Calculations on TaNi3 (space group Pmmn) with DFT-r2SCAN yield a density of 12.39 g/cm³, an energy above competing phases of -68 meV/atom, a cohesive energy of 5.79 eV/atom and a states at Fermi level of 0.59 per eV per atom.

With DFT-PBEsol, we obtain for CoNi2Si6 (space group Immm) a resistivity at 300 K of 6.9 μΩ cm.

With DFT-r2SCAN, we obtain for Nb4MoC5 (space group R-3m) a density of 7.92 g/cm³, an energy above competing phases of 71 meV/atom, a cohesive energy of 7.42 eV/atom and a states at Fermi level of 0.42 per eV per atom.

When ZrO2 (Fm-3m) is measured, the density is 5.9 g/cm³ (cubic, stabilised with CaO). When ZrO2 (phase not stated) is measured, the cohesive energy is 7.573 eV per atom (heats of formation). With r2SCAN+rVV10, we obtain for c-ZrO2 a density of 6.25 g/cm³, an energy above competing phases of 46 meV/atom and a cohesive energy of 7.65 eV/atom.

Calculations on Be8SnTe10 (space group P2221) with r2SCAN+rVV10, harmonic yield a lowest optical phonon at Γ (negative if imaginary) by r2SCAN of 13 cm⁻¹, a highest phonon at Γ without the LO shift by r2SCAN of 533 cm⁻¹, a lowest phonon among the waves that double the cell (negative if imaginary) by r2SCAN of 9 cm⁻¹, a most imaginary phonon (negative, or 0 if there is none) by r2SCAN of 0 cm⁻¹, a top of the phonon spectrum by r2SCAN of 533 cm⁻¹ and a mean phonon frequency by r2SCAN of 250 cm⁻¹.

Calculations on Li2W7C5N4 (space group P-6m2) with a learned potential, on a structure that the potential relaxed and DFT didn't yield a volume by a learned potential, on a structure that it relaxed and DFT didn't of 9.93 Å³ per atom, a formation energy by a learned potential, on a structure that it relaxed and DFT didn't of -0.357 eV per atom and an energy above rivals by a learned potential, on a structure that it relaxed and DFT didn't of 62 meV per atom.

Calculations on Sr2EuMgSi2O8 (space group P21/c) with DFT-r2SCAN (remark: the magnetic order is undecided) yield a largest atomic moment of 6.71 μB, a magnetisation of 0.46 T and a lead of parallel spins over the best other order of 0.0 meV per magnetic atom.

Calculations on the (211) surface of Ga2SiS (space group I-42d) with DFT-r2SCAN yield a surface energy of 0.79 J/m2.

With r2SCAN+rVV10, we obtain for Cs2CdGeSe4 (space group C2/c) a volume of 33.9 Å³/atom.

With DFT-HSE06, we obtain for Be3SeS2 (space group Imm2) a calculated band gap of 3.64 eV.

Calculations on Ba3Si4P6 (space group P21/m) with DFT-r2SCAN yield a shear modulus of 34 GPa and a Young's modulus of 86 GPa.

With DFT-r2SCAN, we obtain for Ta2Nb4InSb (space group Pmmm) a shear modulus of 47 GPa and a Young's modulus of 129 GPa.